[r²SCAN] BaLa3, (11-20) film, about 11 Å thick, with Sr for the outermost Ba: DOS near E_F (about ±0.2 eV) = 1.542 states/eV per atom
[GGA-PBEsol] Ba₅SrLa₂In₈ [No. 139]: isotropic aggregate V_S = 1.685 km/s, Θ_D (elastic) = 172.2 K